DFT results

Cu$_{2}$IrO$_{6}$ (Pnnm) by r²SCAN -> width of the photon-energy range with hyperbolic dispersion 0.00 eV, interband ε$_{2}$ averaged over 800–2500 nm 29
dimer-phase Cs$_{3}$Sb$_{2}$I$_{9}$ by r2SCAN+rVV10 shifted to the HSE06 gap -> calculated energy difference ΔE (absorption onset minus band gap) 0.37 eV, direct absorption onset at α = 10 μm⁻¹ 3.06 eV, α$_{direct}$ at λ = 589 nm 0.00 per μm, ideal solar cell efficiency η (thickness L = 0.5 μm, direct absorption) 11.4 %
HfZrSe$_{4}$ (C2/m) by r2SCAN+rVV10 -> in-plane m$_{e}$* 0.35 m_e, electron DOS effective mass 1.2 m_e, electron effective density of states (Nc) at 300 K 3.2e+19 cm^-3, CB1–CB2 separation 0.23 eV, effective mass of a hole (m*$_{h}$) 0.36 m_e, in-plane hole mass 0.26 m_e
Zr$_{2}$Se (P4/nmm) by r²SCAN -> density of states at the Fermi energy 0.48 per eV per atom
Zn$_{2}$GeF$_{6}$ (P$\bar{3}$1m) by r²SCAN -> bandgap pressure coefficient α$_{P}$ -35.7 meV/GPa, calculated ∂E$_{g}$/∂(ln V) 2.93 eV, calculated direct-gap volume deformation potential a$_{V}$ 2.98 eV, bulk modulus (K) 81.9 GPa
Y$_{3}$Ni$_{8}$Ga (R3m) by r²SCAN -> real dielectric function ε$_{1}$(633 nm) -3.3, imaginary permittivity ε″ at 633 nm 23
WCoRuIr (Pmmm), 193Ir Mössbauer spectrum by r²SCAN -> isomer shift at Ir nuclei with respect to a metallic Ir absorber 1.24 mm/s
CaRh$_{2}$Ga$_{3}$ (Cmcm) by r²SCAN -> real dielectric function ε$_{1}$(633 nm) -4.3, imaginary permittivity ε″ at 633 nm 12
Y$_{3}$RuRh (P2$_{1}$/c) by r²SCAN -> heat of formation -0.49 eV per atom
ScMg$_{2}$Ga$_{3}$ (P4/mmm) by r²SCAN -> magnetic moment 0.00 μB/atom
C$_{10}$H$_{12}$O$_{2}$ (P$\bar{1}$) by r2SCAN+rVV10 shifted to the HSE06 gap -> direct absorption onset at α = 1 μm⁻¹ 6.65 eV, calculated energy difference ΔE (absorption onset minus band gap) 0.26 eV, direct absorption onset at α = 10 μm⁻¹ 6.86 eV, α$_{direct}$ at λ = 589 nm 0.00 per μm, ideal solar cell efficiency η (thickness L = 0.5 μm, direct absorption) 0.0 %
WRhIr$_{2}$ (Ama2), 193Ir Mössbauer spectrum by r²SCAN -> mean isomer shift δ with respect to metallic iridium 0.60 mm/s
Cs$_{2}$PdBr$_{2}$Cl$_{2}$ (Cmmm) by r2SCAN+rVV10 -> Br quadrupolar coupling magnitude 284 MHz, Br NQR frequency ν$_{NQR}$ (highest line) 143 MHz, chlorine electric field gradient (V$_{zz}$) 17.8 ×10²¹ V/m², Cl-site field-gradient asymmetry parameter 0.20, Cl quadrupolar coupling magnitude 35.2 MHz, Cl NQR frequency ν$_{NQR}$ (highest line) 17.7 MHz
Zr$_{2}$RhPd$_{5}$ (Pbam) by r²SCAN -> unscreened Drude plasma frequency ħω_p 3.75 eV, lowest bare plasma energy over all polarisations 3.63 eV, lowest volume plasmon energy E$_{p}$ 9.38 eV, solar absorptance of an opaque sample 45 %, daylight transmission at 10 nm thickness 9 %, width of the photon-energy range with hyperbolic dispersion 0.00 eV
UIn₃Y₃Se₈ (R-3m, rhombohedral) by r2SCAN+rVV10 shifted to the HSE06 gap -> refractive index perpendicular to the c axis at 589 nm 2.92, refractive index at 589 nm for light polarized along c 3.01
C$_{12}$H$_{44}$Cl$_{6}$N$_{6}$O$_{4}$ (P$\bar{1}$) by HSE06 -> calculated minimum direct band gap 6.83 eV, bandgap calculated with spin–orbit coupling (SOC) 6.73 eV